First-principles data

With PBEsol, we obtain for a (100)-oriented surface of RbKMgH4 (I4mm, no. 107) (8.1 Å thick) a specific surface energy of 0.36 J m-2.
With LDA, we obtain for a (001)-oriented surface of LaIrGe (P213, no. 198) (12.9 Å thick) (remark: doubtful: it includes the strain energy of another functional's geometry) a specific surface energy of 1.41 J m-2.
With HSE06, we obtain for a (110)-oriented surface of AgTeF6 (Fm-3m, no. 225) (9.1 Å thick) (remark: doubtful: it includes the strain energy of another functional's geometry) a specific surface energy of 0.13 J m-2.
Calculations on a (110)-oriented surface of Hf3Zr2CN4 (I4/mmm, no. 139) (6.8 Å thick) with PBEsol yield a specific surface energy of 1.68 J m-2.
Calculations on a (11-20)-oriented surface of Hf3TiP4 (P3m1, no. 156) (7.2 Å thick) with rev-vdW-DF2 (remark: doubtful: it includes the strain energy of another functional's geometry) yield a specific surface energy of 1.98 J m-2.
Calculations on a (110)-oriented surface of Sc2IrPt (P4/mmm, no. 123) (6.8 Å thick) with PBEsol yield a specific surface energy of 1.65 J m-2.
Calculations on a (010)-oriented surface of NbRuP (Pnma, no. 62) (5.6 Å thick) with WC (remark: doubtful: it includes the strain energy of another functional's geometry) yield a specific surface energy of 2.91 J m-2.
Calculations on a (0001)-oriented surface of Mg2PtSn (P63/mmc, no. 194) (8.4 Å thick) with HSE06 (remark: doubtful: it includes the strain energy of another functional's geometry) yield a specific surface energy of 0.97 J m-2.